First-principles data

Be-substituted wurtzite Zn0.67Mg0.33O (16.7% cation-site substitution), zero stress, single Zn24Mg16Be8O48 SQS, homogeneous polarization switching via the nonpolar h-BN-like phase; DFT (r2SCAN) (remark: not checked against measurements); transition-state energy for polarization switching, relative to the initial polar state: 104.3 meV per formula unit; total energy change on polarization reversal with the dopant configuration frozen: -0.5 meV per formula unit; half of the polarisation reversal 2P_s along the c-axis: 86.2 μC/cm2
Sc-substituted wurtzite AlN (8.33% cation-site substitution), (0001) film, -1% biaxial strain, one Al44Sc4N48 SQS, lowest-barrier unconstrained switching path found, 48 f.u.; r2SCAN+rVV10 (remark: not checked against measurements); transition-state energy for polarization switching, relative to the initial polar state: 85.9 meV per formula unit
polar o-ZrO2 with 3.12% of the cations replaced by Sr and 1.56% of the O sites left vacant as compensation, (001) thin film, in-plane biaxial strain +1%, one Zr31SrO63 quasirandom supercell, homogeneous ferroelectric switching along the Pbcm path in which O²⁻ penetrates the cation planes; HSE06 on r2SCAN+rVV10 geometries (remark: not checked against measurements); transition-state energy for polarization switching, relative to the initial polar state: 167.2 meV per formula unit
Si-alloyed polar Pca2₁ ZrO2 with Si on 3.12% of cation sites, 0 GPa, one Zr31SiO64 quasirandom supercell, lowest of the unconstrained ferroelectric switching paths found, 32 formula units; DFT (r2SCAN) (remark: not checked against measurements; the path passes a structure below both polar states); transition-state energy for polarization switching, relative to the initial polar state: 1.4 meV per formula unit
polar orthorhombic (Pca21) HfO2 with Lu on 6.25% of the cation sites and Ta on 6.25% of the cation sites, stress-free, one quasi-random Hf28Lu2Ta2O64 cell, uniform polarization reversal with oxygen crossing the cation planes, through Pbcm; r2SCAN+rVV10 (remark: not checked against measurements); transition-state energy for polarization switching, relative to the initial polar state: 162.9 meV per formula unit; total energy change on polarization reversal with the dopant configuration frozen: 0.2 meV per formula unit; half of the polarisation reversal 2P_s along the c-axis: 68.0 μC/cm2
noncentrosymmetric orthorhombic Pca2₁ polymorph of Hf0.5Zr0.5O2, (001) thin film, in-plane biaxial strain +2%, one Hf16Zr16O64 quasirandom supercell, homogeneous ferroelectric switching along the Pbcm path in which O²⁻ penetrates the cation planes; DFT (LDA) (remark: not checked against measurements); transition-state energy for polarization switching, relative to the initial polar state: 142.1 meV per formula unit; half of the polarisation reversal 2P_s along the c-axis: 68.1 μC/cm2
B-substituted wurtzite GaN (4.17% cation-site substitution), biaxially strained (-1%) (0001) film, single Ga46B2N48 SQS, coherent polarization reversal through the layered hexagonal phase; DFT (LDA) (remark: not checked against measurements); transition-state energy for polarization switching, relative to the initial polar state: 593.2 meV per formula unit; total energy change on polarization reversal with the dopant configuration frozen: 0.0 meV per formula unit
polar o-Hf0.5Zr0.5O2 with 6.25% of the cations replaced by Yb and 1.56% of the O sites left vacant as compensation, all stresses relaxed to zero, one SQS model Hf15Zr15Yb2O63, homogeneous (not domain-wall) switching with polar and spacer layers swapped; HSE06 on r2SCAN+rVV10 geometries (remark: not checked against measurements); transition-state energy for polarization switching, relative to the initial polar state: 47.3 meV per formula unit
Ce-alloyed polar Pca2₁ HfO2 with Ce on 6.25% of cation sites, (001) thin film, in-plane biaxial strain +2%, one Hf30Ce2O64 quasirandom supercell, homogeneous ferroelectric switching along the Pbcm path in which O²⁻ penetrates the cation planes; DFT (r2SCAN) (remark: not checked against measurements); transition-state energy for polarization switching, relative to the initial polar state: 188.8 meV per formula unit; total energy change on polarization reversal with the dopant configuration frozen: -0.1 meV per formula unit; half of the polarisation reversal 2P_s along the c-axis: 74.3 μC/cm2
polar orthorhombic (Pca21) ZrO2 with Y on 6.25% of the cation sites, Si on 3.12% of the cation sites and compensating vacancies on 1.56% of the O sites, stress-free, one quasi-random Zr29Y2SiO63 cell, uniform polarization reversal through the tetragonal structure; DFT (LDA) (remark: not checked against measurements); transition-state energy for polarization switching, relative to the initial polar state: 35.1 meV per formula unit; total energy change on polarization reversal with the dopant configuration frozen: 32.5 meV per formula unit; half of the polarisation reversal 2P_s along the c-axis: 43.7 μC/cm2
orthorhombic Pca2_1 ZrO2:La (6.25% of cation sites) with compensating vacancies on 1.56% and additional uncompensated vacancies on 1.56% of the O sites, all stresses relaxed to zero, one SQS model Zr30La2O62, homogeneous (not domain-wall) switching with polar and spacer layers swapped; r2SCAN+rVV10 (remark: not checked against measurements); transition-state energy for polarization switching, relative to the initial polar state: 44.7 meV per formula unit; total energy change on polarization reversal with the dopant configuration frozen: 32.0 meV per formula unit; half of the polarisation reversal 2P_s along the c-axis: 45.8 μC/cm2
Lu-substituted wurtzite GaN (8.33% cation-site substitution), biaxially strained (-3%) (0001) film, single Ga44Lu4N48 SQS, coherent polarization reversal through the layered hexagonal phase; r2SCAN+rVV10 (remark: not checked against measurements); transition-state energy for polarization switching, relative to the initial polar state: 639.3 meV per formula unit; total energy change on polarization reversal with the dopant configuration frozen: 0.0 meV per formula unit; half of the polarisation reversal 2P_s along the c-axis: 142.0 μC/cm2
polar o-ZrO2 with 6.25% of the cations replaced by Co and 3.12% of the O sites left vacant as compensation, stress-free, single Zr30Co2O62 special quasirandom structure, collective polarization reversal through the Pbcm intermediate with oxygen crossing the cation planes; DFT (PBEsol) (remark: not checked against measurements); transition-state energy for polarization switching, relative to the initial polar state: 118.5 meV per formula unit; total energy change on polarization reversal with the dopant configuration frozen: 0.2 meV per formula unit; half of the polarisation reversal 2P_s along the c-axis: 65.2 μC/cm2
Mg-substituted wurtzite ZnO (66.7% cation-site substitution), biaxially strained (-3%) (0001) film, single Mg32Zn16O48 SQS, coherent polarization reversal through the layered hexagonal phase; HSE06 on r2SCAN+rVV10 geometries (remark: not checked against measurements); transition-state energy for polarization switching, relative to the initial polar state: 265.9 meV per formula unit
Gd–Sc co-doped polar o-phase Hf0.5Zr0.5O2 (Pca2_1) with Gd on 6.25% and Sc on 6.25% of cation sites, compensated by vacancies on 3.12% of O sites, all stresses relaxed to zero, one SQS model Hf14Zr14Gd2Sc2O62, homogeneous (not domain-wall) switching with polar and spacer layers swapped; r2SCAN+rVV10 (remark: not checked against measurements; the polar phase is strongly distorted); transition-state energy for polarization switching, relative to the initial polar state: 38.1 meV per formula unit; total energy change on polarization reversal with the dopant configuration frozen: 35.6 meV per formula unit; half of the polarisation reversal 2P_s along the c-axis: 33.8 μC/cm2
polar o-HfO2 with 9.38% of the cations replaced by Mn and 4.69% of the O sites left vacant as compensation, 0 GPa, one Hf29Mn3O61 quasirandom supercell, lowest of the unconstrained ferroelectric switching paths found, 32 formula units; HSE06 on r2SCAN+rVV10 geometries (remark: not checked against measurements; the polar phase is strongly distorted); transition-state energy for polarization switching, relative to the initial polar state: 54.1 meV per formula unit
orthorhombic Pca2_1 HfO2 doped with Sn on 6.25% of the cation sites, with uncompensated vacancies on 3.12% of the O sites, 0 GPa, one Hf30Sn2O62 quasirandom supercell, spatially uniform +P to −P switching, tetragonal pathway; HSE06 on r2SCAN+rVV10 geometries (remark: not checked against measurements; the tetragonal structure is distorted); transition-state energy for polarization switching, relative to the initial polar state: 72.7 meV per formula unit
Gd-substituted wurtzite GaN (16.7% cation-site substitution), (0001) film, -1% biaxial strain, one Ga40Gd8N48 SQS, lowest-barrier unconstrained switching path found, 48 f.u.; DFT (LDA) (remark: not checked against measurements); transition-state energy for polarization switching, relative to the initial polar state: 98.1 meV per formula unit
Be-substituted wurtzite ZnO (25% cation-site substitution), 0 GPa, one Zn36Be12O48 quasirandom supercell, lowest of the unconstrained ferroelectric switching paths found, 48 formula units; DFT (r2SCAN) (remark: not checked against measurements); transition-state energy for polarization switching, relative to the initial polar state: 46.4 meV per formula unit
polar orthorhombic (Pca21) Hf0.5Zr0.5O2 with In on 12.5% of the cation sites and Nb on 12.5% of the cation sites, stress-free, one quasi-random Hf12Zr12In4Nb4O64 cell, uniform polarization reversal with oxygen crossing the cation planes, through Pbcm; r2SCAN+rVV10 (remark: not checked against measurements); transition-state energy for polarization switching, relative to the initial polar state: 131.4 meV per formula unit; total energy change on polarization reversal with the dopant configuration frozen: 2.4 meV per formula unit; half of the polarisation reversal 2P_s along the c-axis: 67.6 μC/cm2
Ga/Ta co-substituted Pca2₁ Hf0.5Zr0.5O2 (Ga on 12.5% of cation sites, Ta on 12.5% of cation sites), 0 GPa, one Hf12Zr12Ga4Ta4O64 quasirandom supercell, spatially uniform +P to −P switching, tetragonal pathway; DFT (PBEsol) (remark: not checked against measurements; the tetragonal structure is distorted); transition-state energy for polarization switching, relative to the initial polar state: 20.2 meV per formula unit; total energy change on polarization reversal with the dopant configuration frozen: -8.2 meV per formula unit; half of the polarisation reversal 2P_s along the c-axis: 36.8 μC/cm2
oxygen-deficient ferroelectric o-phase HfO2 (Pca2_1), uncompensated, O-site vacancy fraction 1.56%, (111) film at 0% biaxial strain, Hf32O63 cell, uniform polarization reversal with the polar and spacer layers swapping roles; DFT (PBEsol) (remark: not checked against measurements; another path to the same state is lower); transition-state energy for polarization switching, relative to the initial polar state: 92.1 meV per formula unit
polar orthorhombic (Pca21) Hf0.5Zr0.5O2 with Ge on 6.25% of the cation sites, (001) film at -2% biaxial strain, one quasi-random Hf15Zr15Ge2O64 cell, uniform polarization reversal through the tetragonal structure; DFT (LDA) (remark: not checked against measurements); transition-state energy for polarization switching, relative to the initial polar state: 38.7 meV per formula unit; total energy change on polarization reversal with the dopant configuration frozen: 9.5 meV per formula unit; half of the polarisation reversal 2P_s along the c-axis: 55.6 μC/cm2
wurtzite ZnO with Mg on 16.7% of the cation sites, (0001) film at +2% biaxial strain, one quasi-random Zn40Mg8O48 cell, lowest unconstrained path found for polarization reversal in 48 formula units; DFT (LDA) (remark: not checked against measurements); transition-state energy for polarization switching, relative to the initial polar state: 55.3 meV per formula unit